Computed values

LAK with a full core hole on r²SCAN geometries gives an O atom (neighbours Zn at 2.01 Å (which has 4 O), Zn at 2.06 Å (4 O), In at 2.21 Å (5 O), In at 2.22 Å (5 O)) in InGaZnO4 quenched into the amorphous state at 270 K ps⁻¹ (no defects, quench #8, broadening = 1 eV, energy calibrated to expt. ZnO peak) (remark: such values missed their lab check; a learned potential made the glass) an onset of the O K-edge absorption (where the cross-section reaches 0.25 Mb) of 531.73 eV, a centroid of the O K-edge absorption (over 528 to 548 eV) of 538.16 eV, a peak energy of the O K-edge absorption (1st of 3 peaks) of 533.2 eV, a peak energy of the O K-edge absorption (2nd of 3 peaks) of 536.8 eV and a peak energy of the O K-edge absorption (3rd of 3 peaks) of 542.4 eV.